Co4PtPd2Ni3 [P4mm] was studied in v2-sregTM, where its calculated band gap equals 0.00 eV. Ag5PdAl [P1] (16 GPa) was studied in EAM (force field), where its atomic volume equals 14.9 A^3/atom. CaInSn4 [Immm] was studied in DFT-PBEsol, where its atomic volume equals 26.8 A^3/atom. Ca2BiI [R-3m] (P2/m ordered phase, 50% dissimilar pairs) was studied in DFT-r2SCAN, where its calculated band gap equals 1.39 eV. Within DFT-r2SCAN, HfTi3Bi2P2 [P3m1] is found to have a lattice parameter along the a axis of 3.719 Å, a lattice parameter c of 12.97 Å, a crystallographic density Dx of 8.574 g/cm3 and an average nearest-neighbour interatomic distance of 2.583 Å. Ni3P2 [P-4m2] was studied in r2SCAN+rVV10, where its atomic volume equals 11.9 A^3/atom. silver tetracyanoborate [P-43m] was studied in DFT-PBEsol, where its median optical transition energy equals 7.561 eV. Within DFT-r2SCAN, Rh5Cu2 [Immm] (uniaxial ε_[001] = +2.4%, ε⊥ = 0) is found to have an E_strain of 8.703 meV atom⁻¹ and a uniaxial stress (+ tensile, − compressive) of 8.478 GPa.